formula  symmetry  case  functional  remark  D(E) averaged from about 0.4 eV below to about 0.4 eV above EF [states/eV per atom]
lanthanum nickel germanide LaNi₆Ge₄  P6̄m2  neutral germanium vacancy (VGe) (10-fold site), supercell size: 33 atoms  DFT (PBEsol)  -  0.624
barium gold silicide Ba₂Au₃Si  Pmm2  neutral gold vacancy (VAu) (next to 2 Si), supercell size: 24 atoms  DFT (PBEsol)  -  0.586
CoPtNi3Al5  P4mm  Ga substituting for Al (site 5 of 5), 1 in 20  BEEF-vdW  -  0.462
Y₂ScTi₃Pt₃ intermetallic  Amm2  -  rev-vdW-DF2  -  1.046
Zr₂VAl₃ intermetallic  R3̄m  neutral vanadium-on-aluminum antisite, supercell size: 24 atoms  DFT (PBEsol)  -  0.930
HfZrSn intermetallic  Pnma  neutral tin vacancy (VSn), supercell size: 24 atoms  HSE12s  -  0.751
Ge₅Sb₃  Pm3̄m  -  AM05  doubtful  0.485
CaZnGe  P63/mmc  Ni substituting for Zn, 1 in 8  vdW-DF3-opt1  -  0.373